Relaxed structures from a DFT study of a Si dangling bond (backed by three O) near the interface of nitrided SiO2 on Si0.75Ge0.25(110) strained to Si

They can include metastable forms and reference structures, such as a clean host or a free molecule. Learned potentials proposed many of the starting structures, and made any amorphous part.

A reaction's end (Ge24H5N8O69Si131, net moment 1 μB), relaxed in r2SCAN:
237
Lattice="10.8886 0 0 0 11.5491 0 -0.7137 -0.4219 31.6983" pbc="T T T"
Si 1.342 7.77 0.534
Si 2.534 5.645 0.7
Si 7.762 1.763 0.882
Si 7.955 5.513 0.903
Si 6.683 7.491 0.889
Si 2.809 9.541 0.881
Si 6.546 11.331 0.934
Si 7.966 9.446 1.004
Si 1.233 11.345 0.979
Si 2.323 1.887 1.06
Si 6.517 3.693 1.136
Si 1.06 3.869 1.059
Ge 10.793 7.599 2.615
Si 9.318 1.771 2.722
Si 3.788 5.72 2.748
Si 9.31 5.692 2.808
Si 3.773 1.744 2.916
Si 10.589 3.754 2.913
Ge 5.308 7.538 2.853
Si 3.954 9.497 2.884
Si 9.345 9.506 2.877
Si 5.215 11.427 2.869
Si 10.715 11.407 2.876
Ge 5.1 3.736 2.987
Si 7.948 1.8 4.683
Si 2.498 5.667 4.726
Si 1.127 7.552 4.732
Si 6.622 3.746 4.83
Si 1.138 3.752 4.78
Si 7.983 5.676 4.774
Si 6.601 7.546 4.848
Ge 2.516 9.481 4.797
Ge 7.97 9.495 4.831
Si 1.094 11.399 4.842
Si 6.585 11.454 4.779
Ge 2.464 1.778 4.875
Ge 9.285 1.776 6.688
Si 3.886 5.646 6.66
Si 9.321 5.686 6.706
Si 10.683 7.588 6.691
Ge 3.911 1.803 6.824
Si 5.281 3.753 6.755
Ge 10.698 3.751 6.753
Si 5.233 7.568 6.751
Si 3.896 9.493 6.764
Si 9.314 9.482 6.803
Si 5.278 11.394 6.754
Si 10.659 11.381 6.761
Ge 2.52 5.653 8.643
Si 1.135 7.603 8.645
Si 7.944 1.78 8.683
Si 1.156 3.7 8.722
Si 6.598 3.701 8.686
Ge 7.954 5.659 8.671
Si 6.565 7.6 8.702
Si 2.542 9.475 8.685
Si 7.964 9.488 8.725
Ge 1.149 11.413 8.71
Si 6.607 11.401 8.699
Si 2.521 1.81 8.764
Si 9.305 1.774 10.618
Si -0.189 3.667 10.642
Ge 5.227 3.717 10.639
Si 3.884 5.679 10.605
Si -0.169 7.613 10.624
Si 5.235 7.579 10.643
Si 3.845 9.456 10.643
Si -0.221 -0.14 10.668
Si 3.835 1.786 10.699
Ge 9.369 5.65 10.66
Si 9.321 9.492 10.651
Ge 5.227 11.401 10.671
Si 7.942 1.772 12.542
Ge 2.489 5.655 12.535
Si 1.167 -0.15 12.579
Si 1.147 3.67 12.575
Si 6.594 3.672 12.589
Ge 7.935 5.645 12.635
Si 1.119 7.611 12.594
Si 6.547 7.58 12.592
Si 2.53 9.489 12.599
Ge 7.963 9.49 12.642
Si 6.579 -0.115 12.661
Si 2.523 1.76 12.654
Ge 9.286 1.779 14.509
Si 5.231 3.641 14.487
Si -0.236 3.722 14.464
Ge 3.929 5.632 14.499
Si -0.224 7.577 14.536
Si 5.258 7.622 14.542
Si 3.892 9.531 14.536
Ge -0.177 -0.179 14.553
Si 3.866 1.736 14.619
Si 9.338 5.647 14.565
Si 9.304 9.47 14.634
Si 5.291 -0.148 14.652
Si 1.108 3.7 16.353
Si 6.538 3.662 16.404
Si 2.496 5.572 16.384
Ge 1.268 7.593 16.415
Si 6.66 7.636 16.442
Si 2.422 1.787 16.516
Ge 7.929 1.755 16.54
Ge 7.907 5.617 16.505
Si 2.575 9.569 16.473
Si 1.099 -0.158 16.569
Si 8.068 9.49 16.648
Si 6.579 11.319 16.683
Si 3.919 5.62 18.192
Si 5.214 7.547 18.234
Si -0.162 3.745 18.294
Si 5.211 3.695 18.304
Si 9.427 5.67 18.322
Si 3.745 1.761 18.446
Si -0.02 7.478 18.375
Si -0.249 -0.101 18.542
Si 9.341 1.843 18.456
Si 3.792 9.364 18.467
Si 5.08 -0.131 18.557
Si 9.473 9.357 18.61
O 0.955 3.948 19.523
O 6.331 3.985 19.532
H 8.495 1.915 19.682
O 3.193 5.816 19.669
O 5.926 7.457 19.727
O 2.755 8.882 19.69
O 0.723 0.179 19.852
O 9.05 5.897 19.951
N 0.64 7.065 20.001
O 8.634 9.006 20.01
O 5.629 0.374 20.097
N 3.159 1.407 20.125
Si 1.846 8.04 20.754
Si 1.667 1.012 20.851
Si 4.618 1.263 21.047
Si 10.28 6.306 20.961
Si 1.056 3.871 21.136
Si 6.004 4.014 21.12
Si 3.442 5.647 21.255
Si 5.908 7.107 21.292
O 4.98 2.81 21.369
O 0.892 2.302 21.508
Si 8.546 8.42 21.515
N 5.187 5.516 21.566
O 1.102 9.198 21.63
O 2.51 4.386 21.683
N -0.222 4.842 21.825
O 7.418 7.286 21.779
O 7.352 3.563 21.938
N 2.811 7.125 21.928
O 9.825 7.512 21.967
O 2.027 0.081 22.118
O 5.148 8.247 22.18
O 8.302 9.708 22.449
O 4.67 0.624 22.532
O 8.233 0.874 22.531
Si 1.714 10.193 22.735
Si 7.81 2.397 22.991
Si 3.776 8.081 23.011
O 3.066 9.498 23.312
Si 10.04 4.434 23.37
Si 8.04 11.002 23.35
O 9.191 3.051 23.589
Si 5.514 0.742 23.9
O 8.982 5.566 23.93
O 0.66 10.407 23.911
O 6.492 2.089 23.954
O 6.535 11.026 23.965
O 0.501 4.439 24.283
O 4.173 7.481 24.497
O 9.05 10.875 24.601
O 6.741 6.848 24.715
O 4.421 0.683 25.107
Si 8.182 6.277 25.088
Si -0.338 10.629 25.122
Si 5.317 7.001 25.513
Si 0.959 5.19 25.628
O 0.794 6.822 25.573
O 9.062 7.27 25.941
O 0.069 0.398 25.969
O 2.461 4.7 26.029
O 4.991 5.482 26.002
O -0.223 9.301 26.063
O 7.681 5.013 26.256
H 6.694 4.907 26.353
Si -0.32 7.728 26.377
Si 4.137 -0.072 26.509
O 4.947 10.097 26.499
O -0.215 4.762 26.675
Si 3.868 4.673 26.865
O 5.587 7.75 26.923
O 2.607 11.084 26.914
O 4.697 3.288 27.061
H 8.16 4.907 27.102
Si -0.414 0.797 27.459
O 8.98 0.178 27.605
O 4.749 0.801 27.716
O -0.396 2.386 27.677
Si 5.63 9.207 27.65
O 7.155 9.703 27.83
O -0.224 7.422 27.953
Si -0.154 3.927 28.052
Si 4.864 2.272 28.336
O 3.607 5.322 28.318
Si 1.91 10.743 28.357
O 0.626 0.152 28.522
O 1.497 9.197 28.575
Si 8.221 10.668 28.569
O 1.276 4.211 28.701
O 9.534 4.511 28.978
O 4.822 9.223 29.071
O 6.234 2.283 29.187
Si 0.73 7.89 29.185
O 9.361 9.717 29.2
O 3.639 2.7 29.273
Si 2.351 5.238 29.368
O 1.826 6.746 29.447
O 2.985 11.054 29.534
O 7.45 -0.016 29.688
O 8.628 2.369 29.987
Si 7.278 1.513 30.218
Si 4.01 10.01 30.268
Si 9.127 3.841 30.425
H 2.703 0.969 30.721
N -0.094 8.022 30.689
Si 9.68 9.337 30.746
Si 3.433 3.091 30.841
N 2.672 4.65 30.93
O 8.063 4.8 31.161
O 3.113 9.062 31.23
O 4.988 10.894 31.186
O -0.457 3.592 31.309
N 2.594 1.735 31.377
H 5.081 7.111 31.388
O 8.273 8.937 31.403
O -0.561 10.659 31.431
O 4.895 3.307 31.465

A reaction's end (Ge24H5N8O69Si131, net moment 1 μB), relaxed in r2SCAN:
237
Lattice="10.8886 0 0 0 11.5491 0 -0.7137 -0.4219 31.6983" pbc="T T T"
Si 1.352 7.765 0.511
Si 2.533 5.637 0.677
Si 7.766 1.759 0.863
Si 7.96 5.503 0.917
Si 6.687 7.481 0.897
Si 2.816 9.534 0.873
Si 6.547 11.332 0.921
Si 7.96 9.442 1.015
Si 1.243 11.341 0.979
Si 2.34 1.88 1.062
Si 6.52 3.685 1.144
Si 1.072 3.855 1.082
Ge 10.796 7.599 2.607
Si 9.318 1.771 2.711
Si 3.783 5.715 2.74
Si 9.318 5.688 2.818
Si 3.781 1.739 2.925
Si 10.596 3.748 2.933
Ge 5.308 7.529 2.858
Si 3.957 9.492 2.888
Si 9.346 9.504 2.889
Si 5.223 11.422 2.869
Si 10.72 11.407 2.881
Ge 5.101 3.734 2.993
Si 7.95 1.799 4.675
Si 2.495 5.667 4.718
Si 1.131 7.561 4.718
Si 1.141 3.749 4.792
Si 6.623 3.743 4.828
Si 7.984 5.673 4.777
Si 6.604 7.546 4.849
Ge 2.518 9.487 4.796
Ge 7.97 9.496 4.839
Si 1.093 11.4 4.848
Si 6.586 11.452 4.782
Ge 2.466 1.777 4.88
Ge 9.28 1.78 6.685
Si 3.884 5.65 6.657
Si 9.321 5.687 6.71
Si 10.681 7.592 6.688
Ge 3.908 1.807 6.828
Si 5.283 3.756 6.754
Ge 10.698 3.752 6.759
Si 5.233 7.574 6.752
Si 3.897 9.501 6.76
Si 9.313 9.488 6.805
Si 5.278 11.403 6.754
Si 10.658 11.389 6.763
Ge 2.521 5.657 8.638
Si 1.138 7.603 8.639
Si 7.941 1.792 8.679
Si 1.154 3.706 8.725
Si 6.596 3.711 8.685
Ge 7.955 5.666 8.669
Si 6.566 7.602 8.701
Si 2.538 9.482 8.684
Si 7.959 9.496 8.729
Ge 1.148 11.423 8.712
Si 6.609 11.414 8.7
Si 2.519 1.819 8.768
Si 9.302 1.79 10.614
Si -0.19 3.682 10.643
Ge 5.229 3.732 10.64
Si 3.878 5.688 10.599
Si -0.173 7.627 10.616
Si 5.232 7.59 10.637
Si 3.842 9.469 10.644
Si -0.224 -0.124 10.67
Ge 5.223 -0.135 10.672
Si 3.833 1.802 10.703
Ge 9.364 5.662 10.655
Si 9.318 9.507 10.657
Si 7.94 1.79 12.54
Ge 2.483 5.669 12.531
Si 1.164 -0.13 12.577
Si 1.141 3.687 12.576
Si 6.592 3.69 12.589
Ge 7.934 5.662 12.635
Si 1.118 7.628 12.588
Si 6.547 7.596 12.582
Si 2.524 9.51 12.592
Ge 7.961 9.506 12.641
Si 6.579 -0.1 12.658
Si 2.52 1.78 12.656
Ge -0.179 -0.155 14.549
Ge 9.279 1.798 14.509
Si -0.243 3.743 14.466
Si 5.227 3.665 14.486
Ge 3.922 5.652 14.496
Si -0.223 7.593 14.537
Si 5.252 7.641 14.528
Si 3.892 9.553 14.523
Si 5.284 -0.121 14.645
Si 3.858 1.761 14.621
Si 9.332 5.667 14.571
Si 9.309 9.489 14.628
Si 1.096 3.725 16.356
Si 6.528 3.692 16.404
Si 2.489 5.594 16.378
Ge 1.264 7.617 16.414
Si 6.656 7.663 16.418
Si 2.415 1.814 16.514
Ge 7.923 1.787 16.537
Ge 7.902 5.643 16.506
Si 2.579 9.59 16.461
Si 1.1 -0.136 16.562
Si 8.067 9.515 16.639
Si 6.579 -0.2 16.674
Si 3.912 5.643 18.189
Si 5.216 7.563 18.216
Si 5.204 3.721 18.308
Si -0.169 3.781 18.303
Si 9.42 5.705 18.325
Si 3.737 1.789 18.448
Si -0.023 7.509 18.38
Si -0.257 -0.07 18.537
Si 9.336 1.874 18.451
Si 3.797 9.382 18.465
Si 5.068 -0.102 18.558
Si 9.469 9.387 18.612
O 0.946 3.992 19.518
O 6.325 4.009 19.521
O 2.731 8.907 19.648
H 8.477 1.934 19.667
O 3.185 5.853 19.653
O 5.977 7.441 19.67
O 0.722 0.226 19.827
O 9.044 5.938 19.94
N 0.637 7.096 19.989
O 8.616 9.046 19.99
O 5.624 0.415 20.079
N 3.153 1.427 20.112
Si 1.841 8.077 20.749
Si 1.654 1.058 20.845
Si 4.611 1.296 21.048
Si 10.271 6.345 20.968
Si 1.038 3.924 21.144
Si 5.995 4.046 21.119
Si 3.435 5.692 21.25
O 4.952 2.849 21.341
Si 5.915 7.141 21.254
O 0.878 2.348 21.484
N 5.182 5.556 21.535
Si 8.536 8.469 21.513
O 1.099 9.254 21.594
O 2.503 4.43 21.666
N -0.236 4.888 21.823
O 7.416 7.328 21.751
O 7.336 3.578 21.918
N 2.812 7.174 21.91
O 9.829 7.578 21.937
O 1.999 0.132 22.111
O 5.128 8.317 22.055
O 8.292 9.769 22.415
O 4.662 0.647 22.52
O 8.236 0.913 22.55
Si 1.706 10.235 22.72
Si 7.798 2.436 23.005
Si 3.807 8.147 22.978
O 3.08 9.563 23.25
Si 9.996 4.506 23.389
Si 8.04 11.037 23.36
O 9.176 3.097 23.575
Si 5.502 0.764 23.901
O 6.459 2.118 23.929
O 8.968 5.649 23.888
O 0.657 10.423 23.899
O 6.53 11.055 23.961
O 0.468 4.468 24.282
O 4.245 7.601 24.439
O 9.054 10.871 24.601
O 6.747 6.854 24.698
O 4.405 0.681 25.099
Si -0.332 10.631 25.126
Si 8.151 6.199 25.176
Si 5.333 6.985 25.477
Si 0.929 5.185 25.645
O 0.801 6.821 25.604
O 4.776 5.541 25.872
O 9.062 7.345 25.857
O 0.067 0.413 25.962
O 2.382 4.616 26.069
O -0.177 9.322 26.077
O 7.76 5.033 26.232
Si -0.35 7.736 26.352
Si 4.143 -0.07 26.51
H 7.472 2.28 26.51
O 4.974 10.115 26.504
O -0.225 4.763 26.709
Si 3.833 4.688 26.827
O 5.557 7.734 26.911
O 2.617 11.061 26.919
O 4.655 3.302 27.042
H 8.323 4.931 27.003
Si -0.419 0.792 27.455
O 8.984 0.15 27.601
Si 5.628 9.175 27.631
O 4.735 0.818 27.715
O -0.418 2.372 27.709
O 7.154 9.671 27.848
O -0.262 7.446 27.946
Si -0.154 3.915 28.066
Si 4.86 2.303 28.303
O 3.587 5.329 28.303
Si 1.907 10.726 28.352
O 0.622 0.132 28.515
O 1.505 9.181 28.606
Si 8.212 10.652 28.561
O 1.283 4.154 28.727
O 9.594 4.521 29.049
O 4.819 9.218 29.066
O 6.212 2.286 29.195
Si 0.706 7.873 29.165
O 9.352 9.718 29.222
O 3.649 2.704 29.281
Si 2.343 5.218 29.344
O 1.773 6.711 29.462
O 2.973 11.048 29.546
O 7.445 -0.02 29.682
O 8.617 2.369 29.991
Si 7.267 1.513 30.184
Si 4.012 10.005 30.252
Si 9.135 3.828 30.442
H 2.708 0.972 30.719
N -0.098 8.02 30.697
Si 3.442 3.093 30.835
Si 9.679 9.335 30.753
N 2.673 4.649 30.928
O 8.081 4.79 31.2
O 3.137 9.061 31.25
O 4.987 10.888 31.188
N 2.619 1.729 31.391
O -0.486 3.526 31.371
H 5.074 7.1 31.406
O 8.287 8.926 31.441
O 4.891 3.322 31.489
O -0.567 10.655 31.456

A reaction's end (Ge24H5N8O69Si131, net moment 1 μB), relaxed in HSE06:
237
Lattice="10.8886 0 0 0 11.5491 0 -0.7137 -0.4219 31.6983" pbc="T T T"
Si 1.352 7.777 0.552
Si 2.531 5.65 0.713
Si 7.754 1.761 0.896
Si 7.965 5.514 0.918
Si 6.699 7.494 0.911
Si 2.818 9.544 0.902
Si 7.978 9.448 1.037
Si 6.549 11.324 0.954
Si 1.247 11.35 1.007
Si 2.336 1.894 1.073
Si 1.065 3.87 1.077
Si 6.521 3.698 1.154
Ge 10.8 7.602 2.633
Si 9.32 1.775 2.728
Si 3.789 5.725 2.76
Si 9.317 5.694 2.823
Si 3.783 1.748 2.929
Si 10.592 3.755 2.93
Ge 5.316 7.538 2.869
Si 3.964 9.499 2.904
Si 9.357 9.512 2.904
Si 5.22 11.43 2.886
Si 10.721 11.415 2.895
Ge 5.105 3.743 3.008
Si 7.952 1.804 4.686
Si 2.503 5.67 4.735
Si 1.134 7.553 4.745
Si 1.144 3.756 4.79
Si 6.631 3.751 4.843
Si 7.991 5.679 4.784
Ge 2.52 9.485 4.811
Ge 7.973 9.499 4.849
Si 6.59 11.46 4.79
Ge 2.47 1.782 4.887
Si 6.607 7.545 4.865
Si 1.098 11.404 4.856
Ge 9.289 1.778 6.691
Si 3.894 5.648 6.663
Si 9.326 5.691 6.712
Si 10.684 7.59 6.698
Ge 3.92 1.807 6.835
Si 5.289 3.757 6.763
Ge 10.701 3.754 6.762
Si 5.237 7.569 6.761
Si 3.906 9.496 6.774
Si 9.32 9.484 6.817
Si 5.284 11.397 6.763
Si 10.662 11.383 6.77
Ge 2.522 5.654 8.642
Si 1.139 7.607 8.645
Si 7.946 1.78 8.684
Si 1.159 3.7 8.729
Si 6.602 3.701 8.691
Ge 7.956 5.661 8.674
Si 6.566 7.604 8.707
Si 2.547 9.475 8.687
Si 7.967 9.489 8.731
Ge 1.155 11.415 8.716
Si 6.613 11.402 8.704
Si 2.525 1.812 8.77
Si 9.308 1.773 10.614
Si -0.187 3.663 10.642
Ge 5.227 3.717 10.639
Si 3.887 5.681 10.602
Si -0.167 7.616 10.62
Si 5.235 7.578 10.643
Si 3.848 9.454 10.641
Si -0.221 -0.14 10.668
Si 3.836 1.787 10.703
Ge 9.376 5.65 10.66
Si 9.326 9.494 10.65
Ge 5.225 11.4 10.67
Si 7.942 1.77 12.531
Ge 2.485 5.653 12.526
Si 1.169 -0.153 12.574
Si 1.147 3.666 12.572
Si 6.595 3.668 12.585
Ge 7.936 5.641 12.63
Si 1.117 7.611 12.588
Si 6.546 7.577 12.587
Si 2.528 9.486 12.591
Ge 7.962 9.487 12.636
Si 6.58 -0.115 12.657
Si 2.522 1.757 12.652
Ge -0.177 -0.183 14.545
Ge 9.285 1.776 14.496
Si 5.23 3.635 14.477
Si -0.236 3.719 14.457
Ge 3.931 5.628 14.486
Si -0.229 7.574 14.526
Si 5.255 7.621 14.531
Si 3.892 9.529 14.522
Si 5.288 -0.152 14.643
Si 3.866 1.732 14.613
Si 9.339 5.643 14.559
Si 9.302 9.466 14.626
Si 1.109 3.695 16.344
Si 6.533 3.657 16.394
Si 2.493 5.566 16.368
Ge 1.267 7.589 16.4
Si 6.657 7.635 16.427
Ge 7.923 1.748 16.521
Si 2.421 1.783 16.502
Ge 7.903 5.613 16.493
Si 2.572 9.568 16.453
Si 1.101 -0.16 16.558
Si 8.064 9.488 16.634
Si 6.572 11.314 16.67
Si 3.915 5.612 18.175
Si 5.205 7.541 18.213
Si -0.167 3.743 18.279
Si 5.203 3.685 18.29
Si 9.431 5.671 18.307
Si 3.739 1.752 18.436
Si 9.338 1.84 18.431
Si -0.021 7.478 18.364
Si 3.786 9.358 18.446
Si -0.249 -0.097 18.525
Si 5.067 -0.138 18.545
Si 9.473 9.36 18.589
O 0.929 3.946 19.521
O 6.319 3.974 19.515
O 3.189 5.812 19.648
H 8.497 1.905 19.658
O 5.909 7.457 19.706
O 2.746 8.878 19.663
O 0.707 0.197 19.84
O 9.061 5.889 19.934
N 0.638 7.069 19.987
O 8.632 9.014 19.984
O 5.612 0.363 20.083
N 3.151 1.396 20.109
Si 1.849 8.041 20.735
Si 1.659 1.016 20.84
Si 10.279 6.311 20.946
Si 4.609 1.257 21.032
Si 1.048 3.877 21.131
Si 5.991 4.006 21.1
Si 3.439 5.648 21.232
O 4.964 2.805 21.343
Si 5.902 7.103 21.266
O 0.899 2.309 21.504
N 5.183 5.512 21.54
Si 8.538 8.427 21.485
O 1.111 9.196 21.617
O 2.501 4.398 21.667
O 7.413 7.292 21.742
N -0.223 4.854 21.826
O 7.332 3.553 21.922
N 2.818 7.128 21.904
O 9.814 7.521 21.94
O 2.013 0.08 22.104
O 5.152 8.238 22.163
O 8.292 9.716 22.415
O 4.672 0.63 22.522
O 8.233 0.882 22.518
Si 1.718 10.19 22.721
Si 7.803 2.399 22.978
Si 3.78 8.08 22.99
O 3.075 9.499 23.283
Si 8.043 11.006 23.324
Si 10.03 4.446 23.366
O 9.177 3.065 23.571
Si 5.517 0.741 23.889
O 6.492 2.087 23.944
O 8.97 5.572 23.929
O 0.68 10.392 23.911
O 6.543 11.03 23.945
O 0.481 4.445 24.291
O 4.175 7.495 24.481
O 9.064 10.868 24.562
O 6.735 6.856 24.727
O 4.432 0.674 25.101
Si 8.168 6.27 25.092
Si -0.336 10.611 25.105
Si 5.306 7.018 25.511
Si 0.948 5.174 25.643
O 0.782 6.804 25.604
O 0.065 0.373 25.965
O 2.453 4.689 26.032
O 4.968 5.506 26.004
O 9.053 7.238 25.965
O -0.244 9.278 26.037
O 7.652 4.996 26.237
H 6.668 4.9 26.331
Si -0.334 7.716 26.39
Si 4.15 -0.061 26.514
O 5.003 10.139 26.533
O -0.21 4.731 26.694
Si 3.855 4.693 26.873
O 5.567 7.77 26.918
O 2.632 11.051 26.916
O 4.711 3.328 27.084
H 8.126 4.874 27.078
Si -0.405 0.77 27.458
O 8.994 0.147 27.612
O 4.714 0.846 27.71
O -0.395 2.357 27.688
Si 5.642 9.209 27.673
O 7.174 9.67 27.877
O -0.243 7.444 27.969
Si -0.151 3.896 28.068
Si 4.861 2.301 28.349
O 3.579 5.342 28.32
Si 1.93 10.723 28.359
O 0.648 0.133 28.508
O 1.507 9.182 28.589
Si 8.231 10.66 28.593
O 1.277 4.182 28.718
O 9.546 4.488 28.996
O 4.826 9.215 29.086
O 6.228 2.281 29.199
Si 0.718 7.891 29.201
O 9.371 9.727 29.242
O 3.646 2.734 29.292
Si 2.335 5.227 29.379
O 1.785 6.724 29.461
O 2.996 11.041 29.541
O 7.454 -0.005 29.688
O 8.615 2.377 30.016
Si 7.27 1.515 30.231
Si 4.015 10.001 30.284
Si 9.13 3.84 30.447
H 2.703 0.982 30.725
N -0.086 8.03 30.715
Si 9.691 9.345 30.783
Si 3.435 3.104 30.861
N 2.667 4.658 30.945
O 8.076 4.811 31.179
O 4.999 10.872 31.205
O -0.464 3.582 31.338
O 3.115 9.066 31.251
N 2.6 1.742 31.386
H 5.105 7.122 31.406
O 8.29 8.944 31.444
O 4.891 3.319 31.492
O -0.546 10.662 31.465

A reaction's end (Ge24H5N8O69Si131, net moment 1 μB), relaxed in HSE06:
237
Lattice="10.8886 0 0 0 11.5491 0 -0.7137 -0.4219 31.6983" pbc="T T T"
Si 1.357 7.768 0.524
Si 2.527 5.639 0.69
Si 7.754 1.754 0.875
Si 7.964 5.502 0.927
Si 6.697 7.481 0.914
Si 2.82 9.534 0.89
Si 6.548 11.321 0.939
Si 7.969 9.439 1.041
Si 1.251 11.342 1.004
Si 2.344 1.884 1.071
Si 1.07 3.855 1.095
Si 6.52 3.685 1.16
Ge 10.801 7.597 2.619
Si 9.314 1.77 2.717
Si 3.779 5.716 2.749
Si 9.32 5.687 2.829
Si 3.786 1.739 2.931
Si 10.594 3.746 2.946
Ge 5.311 7.526 2.87
Si 3.961 9.489 2.902
Si 9.354 9.503 2.91
Si 5.223 11.421 2.882
Si 10.72 11.411 2.896
Ge 5.101 3.738 3.012
Si 7.95 1.799 4.68
Si 2.497 5.667 4.726
Si 1.133 7.558 4.729
Si 1.143 3.75 4.799
Si 6.629 3.745 4.841
Si 7.988 5.674 4.785
Ge 2.517 9.487 4.806
Si 6.586 11.452 4.79
Ge 2.468 1.777 4.886
Si 6.606 7.543 4.861
Ge 7.97 9.496 4.851
Si 1.092 11.401 4.859
Ge 9.28 1.779 6.687
Si 3.887 5.648 6.66
Si 9.324 5.689 6.714
Si 10.682 7.592 6.694
Ge 3.912 1.807 6.834
Si 5.287 3.757 6.761
Ge 10.699 3.751 6.765
Si 5.234 7.573 6.759
Si 3.901 9.5 6.766
Si 9.315 9.487 6.815
Si 5.281 11.402 6.761
Si 10.658 11.387 6.771
Ge 2.522 5.657 8.638
Si 1.139 7.604 8.641
Si 7.942 1.791 8.68
Si 1.156 3.705 8.73
Si 6.598 3.71 8.689
Ge 7.956 5.666 8.671
Si 6.566 7.604 8.705
Si 2.541 9.479 8.686
Si 7.96 9.496 8.734
Ge 1.152 11.421 8.716
Si 6.611 11.413 8.703
Si 2.521 1.819 8.771
Si 9.303 1.788 10.611
Si -0.189 3.678 10.645
Ge 5.228 3.731 10.641
Si 3.88 5.69 10.598
Si -0.17 7.63 10.615
Si 5.232 7.589 10.637
Si 3.842 9.465 10.644
Si -0.224 -0.125 10.671
Ge 5.221 -0.136 10.672
Si 3.832 1.802 10.704
Ge 9.368 5.661 10.655
Si 9.319 9.506 10.657
Si 7.94 1.789 12.532
Ge 2.48 5.67 12.527
Si 1.166 -0.132 12.573
Si 1.142 3.684 12.575
Si 6.594 3.687 12.587
Ge 7.935 5.66 12.633
Si 1.116 7.631 12.585
Si 6.547 7.595 12.58
Si 2.523 9.509 12.588
Ge 7.961 9.506 12.638
Si 6.579 -0.099 12.655
Si 2.52 1.778 12.654
Ge -0.178 -0.157 14.543
Ge 9.279 1.797 14.499
Si -0.241 3.742 14.462
Si 5.227 3.662 14.48
Ge 3.924 5.651 14.488
Si -0.226 7.593 14.531
Si 5.252 7.643 14.522
Si 3.893 9.553 14.513
Si 5.284 -0.122 14.639
Si 3.86 1.759 14.614
Si 9.334 5.665 14.567
Si 9.307 9.487 14.623
Si 1.1 3.722 16.35
Si 6.526 3.69 16.397
Si 2.489 5.591 16.367
Ge 1.266 7.617 16.403
Si 6.656 7.664 16.408
Si 2.578 9.592 16.448
Si 2.417 1.812 16.503
Ge 7.918 1.783 16.522
Ge 7.9 5.642 16.498
Si 1.104 -0.135 16.553
Si 8.066 9.515 16.63
Si 6.574 -0.204 16.665
Si 3.911 5.639 18.176
Si 5.21 7.561 18.199
Si 5.198 3.713 18.296
Si -0.172 3.78 18.291
Si 9.429 5.708 18.312
Si 3.735 1.782 18.438
Si 9.335 1.872 18.43
Si -0.02 7.512 18.373
Si 3.792 9.38 18.448
Si -0.254 -0.065 18.522
Si 5.061 -0.107 18.547
Si 9.472 9.39 18.595
O 0.923 3.99 19.52
O 6.315 4 19.507
H 8.482 1.926 19.647
O 3.185 5.85 19.637
O 2.728 8.905 19.629
O 5.959 7.445 19.654
O 0.709 0.244 19.817
O 9.059 5.93 19.925
N 0.638 7.1 19.979
O 8.619 9.055 19.969
O 5.612 0.406 20.067
N 3.148 1.419 20.095
Si 1.847 8.077 20.735
Si 1.651 1.061 20.835
Si 4.604 1.29 21.034
Si 10.273 6.348 20.956
Si 1.033 3.929 21.142
Si 5.985 4.038 21.101
Si 3.435 5.694 21.231
Si 5.912 7.137 21.234
O 4.94 2.845 21.316
O 0.891 2.354 21.482
N 5.18 5.552 21.512
Si 8.532 8.474 21.488
O 1.109 9.25 21.585
O 2.497 4.441 21.653
O 7.414 7.333 21.718
N -0.234 4.898 21.826
O 7.32 3.566 21.901
N 2.821 7.176 21.892
O 9.821 7.583 21.914
O 5.133 8.308 22.044
O 1.997 0.128 22.092
O 8.286 9.774 22.387
O 4.667 0.653 22.51
O 8.24 0.917 22.537
Si 1.714 10.232 22.707
Si 7.794 2.435 22.99
Si 3.812 8.145 22.963
O 3.088 9.561 23.229
Si 8.046 11.038 23.338
Si 9.989 4.513 23.387
O 9.165 3.107 23.555
Si 5.508 0.762 23.888
O 6.462 2.113 23.917
O 8.96 5.65 23.895
O 0.676 10.424 23.893
O 6.541 11.058 23.942
O 0.453 4.468 24.291
O 4.25 7.611 24.427
O 9.069 10.863 24.568
O 6.742 6.853 24.714
O 4.418 0.67 25.092
Si -0.326 10.62 25.109
Si 8.146 6.196 25.184
Si 5.325 6.999 25.479
O 0.792 6.801 25.628
Si 0.92 5.168 25.659
O 4.748 5.567 25.88
O 9.06 7.334 25.868
O 0.065 0.395 25.958
O -0.176 9.305 26.049
O 2.375 4.603 26.074
O 7.761 5.033 26.24
Si -0.355 7.73 26.358
Si 4.155 -0.061 26.513
H 7.501 2.27 26.501
O 5.026 10.153 26.539
O -0.223 4.732 26.724
Si 3.82 4.705 26.838
O 5.545 7.753 26.907
O 2.64 11.029 26.919
H 8.321 4.938 27.01
O 4.666 3.339 27.065
Si -0.408 0.767 27.455
O 9 0.12 27.608
O 4.7 0.859 27.708
O -0.414 2.344 27.725
Si 5.641 9.177 27.653
O 7.17 9.644 27.891
O -0.272 7.466 27.955
Si -0.154 3.887 28.08
Si 4.853 2.329 28.316
O 3.558 5.346 28.308
Si 1.928 10.706 28.352
O 0.644 0.112 28.501
O 1.518 9.166 28.617
Si 8.222 10.644 28.583
O 1.279 4.134 28.745
O 9.595 4.499 29.059
O 4.824 9.207 29.081
O 6.201 2.281 29.209
Si 0.697 7.874 29.178
O 3.65 2.733 29.297
O 9.36 9.724 29.259
Si 2.326 5.209 29.357
O 1.737 6.691 29.479
O 2.985 11.034 29.549
O 7.451 -0.011 29.682
O 8.6 2.377 30.021
Si 7.257 1.513 30.196
Si 4.017 9.993 30.266
Si 9.132 3.829 30.46
H 2.699 0.982 30.72
N -0.092 8.025 30.717
Si 9.687 9.337 30.785
Si 3.437 3.102 30.853
N 2.666 4.653 30.944
O 8.087 4.801 31.213
O 4.995 10.863 31.205
O 3.135 9.062 31.266
N 2.613 1.734 31.395
O -0.497 3.526 31.393
H 5.092 7.108 31.42
O 4.88 3.325 31.516
O 8.3 8.927 31.475
O -0.558 10.653 31.486
